Simulation summary

With r²SCAN, we obtain for Al on the Ge site in Cd2GeAs4 in #62 (1 in 4) a length of lattice vector a of 7.247 Å, a lattice constant b of 7.501 Å, a c-axis length of 12.75 Å, a mean dopant–neighbour distance over the 4 closest atoms of 2.460 Å and an atomic volume change ΔΩ/Ω0 of -0.222 %.

Calculations on manganese iron lead silicide (Mn4Fe2PbSi) in #115 with PBEsol (remark: doubtful) yield a length of lattice vector a of 4.035 Å, a c-axis length of 6.006 Å, a ρ of 9.622 g/cm^3, an average nearest-neighbor distance of 2.469 Å and a mean nearest-neighbour (NN) distance of lead for a coordination number of 8 of 2.616 Å.

With r²SCAN, we obtain for indium gallium aluminum phosphide (InGa3Al2P6) in #25 a length of lattice vector a of 3.906 Å, a lattice constant b of 3.909 Å and a c-axis length of 16.63 Å.

Calculations on MgPb3S2Se2 in R3m with PBEsol yield a length of lattice vector a of 4.116 Å, a c-axis length of 40.88 Å, a ρ of 7.209 g/cm^3, an average nearest-neighbor distance of 2.878 Å and a shortest interatomic contact of 2.703 Å.